When Rb2UF6 (dirubidium uranium hexafluoride) (Cmcm) is calculated with HSE06 hybrid DFT, the theoretical energy gap is 3.4 eV. When praseodymium tin iodide (Pr2SnI2) (P-3m1) is calculated with HSE06 hybrid DFT (remark: 4f levels left out), the theoretical energy gap is 0.2 eV. We ran r2SCAN meta-GGA on intermetallic Ti3Co2Ir (P-3m1) and found that its theoretical energy gap is 0.0 eV. When TaMo2Te2Se4 (P3m1) is calculated with HSE06 hybrid DFT, the theoretical energy gap is 0.0 eV. When intermetallic AcMg4In2 (R-3m) is calculated with r2SCAN meta-GGA, the theoretical energy gap is 0.0 eV. We ran HSE06 hybrid DFT on Bi4Sb2S9 (C2/c) and found that its theoretical energy gap is 1.9 eV. When ordered Hg0.4Cd0.6Se0.2S0.8 (I-4m2) is calculated with GW (G0W0 from r2SCAN), the theoretical energy gap is 1.1 eV. We ran HSE06 hybrid DFT on francium lutetium fluoride (FrLu3F10) (P3m1) and found that its theoretical energy gap is 8.9 eV. When Tm2(C2O4)3·6H2O (P-1) is calculated with HSE06 hybrid DFT (remark: 4f levels left out), the theoretical energy gap is 5.2 eV. When AmOF (R-3m) is calculated with r2SCAN meta-GGA, the theoretical energy gap is 0.8 eV. We ran r2SCAN+rVV10 on sodium technetium iodide (Na2TcI6) (R-3) and found that its theoretical energy gap is 1.2 eV. We ran HSE06 hybrid DFT on PbTiSiO5 (C2/c) and found that its theoretical energy gap is 3.2 eV. When intermetallic CaLaPtGa (Amm2) is calculated with r2SCAN meta-GGA, the theoretical energy gap is 0.0 eV. We ran r2SCAN meta-GGA on calcium gold aluminum germanide (Ca2Au3Al4Ge) (P-4m2) and found that its theoretical energy gap is 0.0 eV. When Y3BiSb2 (P-3m1) is calculated with HSE06 hybrid DFT, the theoretical energy gap is 0.0 eV. When hafnium gold silicide (Hf3Au4Si2) (P-62m) is calculated with HSE06 hybrid DFT, the theoretical energy gap is 0.0 eV.